Q: What does DFT (LDA) give for 1T-CrTe₂ (P3̄m1, No. 164)?
A: The average DOS within approximately ±0.2 eV of the Fermi level is 0.515 states/eV per atom, the average electron speed at the Fermi level is 5.097 10⁵ m/s, the spin polarisation near the Fermi level is 49.22 % and the highest spin moment of any atom is 2.852 μB.

Q: What does DFT-r2SCAN give for a substitutional Mg impurity at the Na site (Mg_{Na}) (site 3 of 4) in FeNa₄O₄ (P1̄, No. 2) (6.25% Mg)?
A: The net spin magnetic moment per cell is 17 μB and the highest spin moment of any atom is 3.924 μB.

Q: What does TPSS give for B₄CrTi (P6/mmm, No. 191)?
A: The average DOS within approximately ±0.4 eV of the Fermi level is 0.374 states/eV per atom, the spin polarisation near the Fermi level is 60.16 % and the highest spin moment of any atom is 1.997 μB.

Task: estimate the DFT-PBE result for a substitutional Pb impurity at the Al site (Pb_{Al}) in AlCoCu (F4̄3m, No. 216) (1 in 8) (remark: doubtful).
Answer: net spin magnetic moment per cell 5.855 μB

Q: What does DFT-PBEsol give for As substituting for S (next to 1 Hg and 3 Mg) in MgHgS2 (R3m) (1 in 14) (remark: doubtful: it includes the strain energy of another functional's geometry)?
A: The substitutional energy is 2.90 eV.

Q: What does DFT-PBEsol give for neutral interstitial Zr (Zrᵢ) in ordered Hf₀.₂₅Zr₀.₇₅O₂ (Pmm2, No. 25) (24-atom cell, from the pure elements)?
A: The formation enthalpy is 2.36 eV.

Task: estimate the HSEsol result for the (110) surface of KI (Pm-3m) (12.3 Å film).
Answer: calculated minimum direct band gap 3.943 eV
Measurements on bulk KI (rocksalt, Fm-3m) find a band gap of 6.3 eV (80 K, direct, Γ15(3/2)-Γ1 interband threshold, optical absorption).

Q: What does DFT-PBE give for Fe₂O₆PbZr (R3, No. 146) (remark: not the ground state)?
A: The cell length a is 5.509 Å and the unit-cell edge length c is 14.57 Å.

Q: What does DFT-PBEsol give for ordered Sn₀.₂₅Ge₀.₇₅ (P3m1, No. 156)?
A: The average DOS within approximately ±0.2 eV of the Fermi level is 0.087 states/eV per atom.

Task: estimate the DFT (LDA) result for the Cd₂HgSTe₂(010) surface (Imm2, No. 44) (6.7 Å film).
Answer: E_vac − E_CBM 4.59 eV

Q: What does DFT-HSE06 give for the B3 AlP(110) surface (7.7 Å film)?
A: The E_vac − E_CBM is 4.22 eV.

Q: What does rSCAN give for AlAs₂Ga₃N₂ (Pm, No. 6)?
A: The average DOS within approximately ±0.4 eV of the Fermi level is 0.041 states/eV per atom.

Task: estimate the DFT-PBE result for a sheet of PtS₂.
Answer: cell length a 3.571 Å and out-of-plane distance between the outermost atoms 2.456 Å

Task: estimate the DFT-r2SCAN result for the Mo₅W(100) surface (P2/m, No. 10) (5.4 Å film).
Answer: average DOS within approximately ±0.2 eV of the Fermi level 1.109 states/eV per atom

Q: What does DFT-PBE give for the (010) surface of Ba2LaTaO6 (C2/m) (6.1 Å film)?
A: The VBM depth below vacuum is 4.50 eV.

Task: estimate the DFT-r2SCAN result for Ga2NAs (R3m) (remark: doubtful: it includes the strain energy of another functional's geometry).
Answer: formation energy per atom -0.16 eV atom⁻¹

Task: estimate the DFT-r2SCAN result for Al₃CoIrNi (P4mm, No. 99).
Answer: average DOS within approximately ±0.4 eV of the Fermi level 0.297 states/eV per atom, spin polarisation near the Fermi level 19.96 % and highest spin moment of any atom 0.793 μB

Q: What does DFT-r2SCAN give for the O₅TaV(010) surface (P2₁/m, No. 11) (9.3 Å film)?
A: The average nearest-neighbor distance ⟨dNN⟩ is 1.787 Å, the slab thickness between the outermost nuclei is 8.530 Å and the closest atom–atom distance is 1.597 Å.

Task: estimate the DFT-PBEsol result for the CoRu₃(001) surface (C2/m, No. 12) (4.6 Å film).
Answer: average DOS within approximately ±0.2 eV of the Fermi level 1.530 states/eV per atom

Task: estimate the DFT-PBEsol result for the D023 Al₃Zr(100) surface (4.0 Å film).
Answer: E_vac − EF 4.02 eV
As measured, Al3Zr (phase not stated) has a work function of 3.31 eV (1400 K, approximate).

Task: estimate the DFT (LDA) result for a neutral Pt vacancy in SrPt2 (Fd-3m) (24-atom cell, Pt-rich).
Answer: formation enthalpy 2.27 eV

Task: estimate the DFT-PBEsol result for Ca₂K₃O₆Sb (Fddd, No. 70).
Answer: cell length a 7.193 Å, b-axis lattice constant 9.823 Å and unit-cell edge length c 20.09 Å

Task: estimate the vdW-DF-cx result for a substitutional Pb impurity at the Ti site (Pb_{Ti}) in NTi (1 in 16) (remark: doubtful: it includes the strain energy of another functional's geometry).
Answer: substitutional energy 9.25 eV

Task: estimate the DFT (LDA) result for the ε-Cu₃Sn(100) surface (Pmmn, No. 59) (8.5 Å film) (remark: doubtful: it includes the strain energy of another functional's geometry).
Answer: specific surface energy 1.22 J/m^2